Within DD-r2SCAN, the C_Si-C_Si associate in alpha-quartz SiO2 (most favourable atomic arrangement for each defect charge) (remark: depends on the cell's size; the pair may not be bound; not checked against measurements) is found to have a P_min (q = 0), lowest principal value of the elastic dipole tensor Pij (P > 0 for expansion) of -17.7 eV, a median of the three elastic dipole tensor eigenvalues for the defect with charge 0 (positive when the crystal tends to expand) of -15.3 eV and a maximum eigenvalue of the elastic dipole tensor Pij for q = 0 (positive = expansive) of -9.7 eV.
Within r2SCAN+rVV10 on rev-vdW-DF2 geometries, an ordered monolayer of the carboxylic acid C11H5F17O2 (R-COOH → RCOO* + ½ H2, R = 1H,1H,2H,2H-perfluorodecyl) on uncoated ZrN(100) substrate (2.73 molecules per square nanometre, with 2 in the computational cell) (remark: this kind of calculation missed its lab check; such changes were mostly too negative) is found to have a coating-induced work function change of 0.78 eV.
A Cl atom (bonded to B, and to Zr of the surface; one of 2 alike) of intact adsorbed BCl3 on hydroxylated monoclinic ZrO2(-111) surface (4.5 bridging OH/nm²) (surface coverage 0.75 nm⁻²) was studied in HSE06 ΔSCF on r2SCAN+rVV10 geometries (remark: not checked against measurements; a bond of the surface opens), where its Cl 2p3/2 binding energy shift relative to Cl bonded to B in gas-phase BCl3 equals -2.39 eV.
An O atom (bonded to 3 Ga at 1.82 to 1.97 Å) in amorphous In-Ga-Zn-O (In:Ga:Zn = 1:4:1) (pristine structure from quench run 8) was studied in r2SCAN (remark: such values missed their lab check; a learned potential made the glass), where its ¹⁷O quadrupole coupling constant (C_Q) equals 4.04 MHz and its quadrupolar asymmetry parameter ηQ equals 0.22.
One impact of a neutral 50 eV Ar atom on bare Cu(111) (incident at 30° from the normal, on a line that passes 0.44 Å from Cu at the top and 1.77 Å from Cu at the top, slab at 0 K) was studied in RPBE on r2SCAN geometries (remark: not checked against measurements; one trajectory, not a mean), where its ΔE from the pre-impact slab and free projectile to the relaxed slab and everything that left it, at rest equals 1.32 eV.
Within PBEsol on HSE06 geometries, Cl on C's site next to Ti on Si's site in 4H-SiC (space group P63mc) (4H polytype, charge 0, spin 1/2, on the quasi-cubic site of C and the quasi-cubic site of Si, about Cs symmetry, nucleus: C with 3 Si at 1.84 to 1.87 Å and 1 Ti at 1.96 Å, 1.96 Å from the atom with the most spin) (remark: the ground state is unsure) is found to have an A_iso(¹³C) of -7.05 MHz, an axial component b of the carbon-13 hyperfine tensor (A∥ = a + 2b) of 0.61 MHz and an integrated spin magnetization in the atom's Voronoi volume of -0.004 electrons.
Within HSE06, Br on O's site in B-Nb2O5 (space group C2/c) (on the 4e site with 2 Nb neighbours at a mean 1.93 Å) (remark: an unsure finite-size correction; the host's gap is unsure; this method missed its lab check) is found to have an E(+7/+1) - E_VBM of 1.28 eV and an E_CBM - E(+7/+1) of 2.80 eV.
Within r2SCAN, a near-interface V_O–F complex for Hf0.5Zr0.5O2/SiO2 on Si(001) (0.1 Angstrom into the amorphous Hf0.5Zr0.5O2 layer from interface 2, the first SiO2–Hf0.5Zr0.5O2 interface) (remark: one site in one model; not checked against measurements) is found to have an energy required to remove F as a free atom with EF at the bottom of the Si conduction band of 5.61 eV.
a dangling bond of O3≡Si• type near the Si(001)/SiO2 interface (3.1 Å into the amorphous SiO2 from interface 1, total charge 0, reaction: Si-Cl + H2O → Si-OH + HCl) was studied in r2SCAN (remark: one path at one site in one model; the products have a lower arrangement; not checked against measurements), where its E_final − [E(isolated neutral passivated site) + E(H2O, gas)] equals -0.37 eV.
The point defect Ag_B in cubic BAs (space group F-43m, cubic) was studied in r2SCAN with HSE06 band edges (remark: such peaks were too low in GaN), where its emission maximum assuming radiative hole capture by a center of charge -1 equals 0.87 eV.
the dissociation of adsorbed CHCHCC(O)CH2CH2CC into adsorbed CCHCC(O)CH2CH2CC and H on Ir(100) was studied in r2SCAN+rVV10//rev-vdW-DF2 (remark: the same calculation in rev-vdW-DF2 missed its lab check), where its reaction barrier measured from the adsorbed reactant equals 1.36 eV.
The etch step (*C)2(*CF)CF + F(g) → (*C)2CF2 + *CF• (F• breaking the C-C dimer bond) on fluorine-terminated diamond(100) (2×1), a single F on every dimer atom (periodic surface cell, 1.01 nm² in area) was studied in HSE06-D3(BJ)//r2SCAN+rVV10 with a ωB97M-V cluster correction (remark: not checked against measurements), where its reactant adsorption energy before reaction (negative means binding) equals -0.01 eV and its ΔE from the separated reactants to the product equals 1.55 eV.